Computed values

Within r2SCAN+D3(BJ)-ATM, NbPt₇ in C2/m is found to have a mean density of states in a window of roughly ±0.4 eV centred on EF of 0.752 states/eV per atom.
Within MACE-MPA-0 (machine-learned potential), NbTaW₄ in P3̄m1 is found to have a softest optical mode frequency at q = 0 (negative if unstable) of 143.9 1/cm.
Within HSE12s, a (101) slab of Ga₃Zr₅ (roughly 7 Å in thickness, outermost Ga sites occupied by In) is found to have a theoretical bandgap energy of 0.0 eV.
Within PBEsol, Cu₂Mg₄Zn in R3̄m is found to have a cell volume per atom of 17 Å^3/atom.
Within r2SCAN, Pb₄Se₃Te in P4/mmm is found to have a theoretical lowest direct band-gap energy E_dir of 0.449 eV.
Within r2SCAN, PtSiSm in I4₁md is found to have a mean density of states in a window of roughly ±0.2 eV centred on EF of 1.338 states/eV per atom, a spin polarization near EF of 61.69 % and a max. atomic spin moment ms of 5.216 μB.
Within PBEsol+DMFT, a substitutional nickel impurity at the silver site (NiAg) in AgCsF₃ in C2/m (1 in every 6 substituted) is found to have a largest long-lived d-shell local moment in the paramagnetic state of 1.796 μB and a maximum instantaneous local moment of a d shell of 1.848 μB.
Within PBEsol, a substitutional cobalt impurity at the manganese site (CoMn) in MnPd₅S in P4/mmm (1 in every 4 substituted) is found to have a substitution energy of 1.3 eV.